Calculated properties

melt-quenched amorphous InGaZnO4 (quench rate 3 K/ps), hydroxyl's O at interstitial H (charge -1; with two electrons trapped on metals)
functional: DFT (r2SCAN)
remark: such values missed their lab check; a learned potential made the glass; some sites may ionize in a larger cell; some sites aren't minima in HSE06; most sites include a lasting rearrangement of the glass; most sites are probably less stable than at charge +1
size of the quadrupole coupling C_Q of ¹⁷O (mean over the 4 sites where it's bonded to 1 In and 1 Ga): 6.41 MHz
size of the quadrupole coupling C_Q of ¹⁷O (mean over the 3 sites where it's bonded to 1 In and 1 Zn): 5.65 MHz
size of the quadrupole coupling C_Q of ¹⁷O (mean over the 3 sites where it's bonded to 1 In and 2 Zn): 4.95 MHz